First-principles data

Formula & System & Functional & Remark & Stable charge state q at E$_{F}$ = E$_{V}$ (4H-SiC) [e] & Stable charge state for E$_{F}$ at the 4H-SiC conduction band minimum [e] \\
\hline
C dangling bond back-bonded to three Si atoms near the SiO$_{2}$/4H-SiC(11$\bar{2}$0) interface & interface 1, 0.9 Å inside the 4H-SiC & HSE06 & one site in one model; shallow levels aren't counted & 0.00 & -1 \\